First-principles data

| compound | case | theory | remark | mean size of the quadrupole coupling C_Q of ⁶⁷Zn (highest of 7 quenched samples) [MHz] | scatter (1σ) of the mean size of the quadrupole coupling C_Q of ⁶⁷Zn (over 7 quenched samples) [MHz] |
|---|---|---|---|---|---|
| In-Zn-O in the amorphous phase (In:Zn at. ratio 5:1) | defect-free | r²SCAN | such values missed their lab check; a learned potential made the glass | 23.3 | 1.8 |
| In-Zn-O in the amorphous phase (In:Zn at. ratio 1:1) | defect-free | LAK on r2SCAN geometries | such values missed their lab check; a learned potential made the glass | 23.0 | 1.4 |